First-principles data

Calculations on P in an interstitial position (Pᵢ) in orthorhombic MoN (molybdenum mononitride) [No. 62] (P_N plus the kicked-out N atom, p_PH₃ = p_H₂ = 1 bar, competing compounds not considered) with RPBE on rescaled r2SCAN geometries (remark: not checked against measurements; the defect's cell may have distorted, which slightly raises its energy; the small cell strains the interstitial, raising its energy) yield a log₁₀ solubility of P (P/host atomic ratio) at 100 °C of -57.7, a log₁₀ solubility of P (P/host atomic ratio) at 400 °C of -31.9 and a log₁₀ solubility of P (P/host atomic ratio) at 800 °C of -19.7.
With RPBE on rescaled r2SCAN geometries, we obtain for interstitial P in TaN [P-6m2] (P takes a site of N and pushes that atom out, under 1 bar each of PH3 and H2, if no compound forms) (remark: not checked against measurements; the small cell strains the interstitial, raising its energy) a log₁₀ solubility of P (P/host atomic ratio) at 100 °C of -90.9, a log₁₀ solubility of P (P/host atomic ratio) at 400 °C of -50.1 and a log₁₀ solubility of P (P/host atomic ratio) at 800 °C of -31.0.
With r2SCAN on rescaled RPBE geometries, we obtain for P bound to a monovacancy in cubic Ni (nickel) [No. 225] (FM, equilibrium vacancies, p(PH₃) = p(H₂) = 1 bar, compound formation neglected) (remark: not checked against measurements; this functional tends to overestimate metals' moments; beyond the dilute limit, so only a formal value) a log₁₀ solubility of P (P/host atomic ratio) at 100 °C of 12.0, a log₁₀ solubility of P (P/host atomic ratio) at 400 °C of 7.4 and a log₁₀ solubility of P (P/host atomic ratio) at 800 °C of 5.4.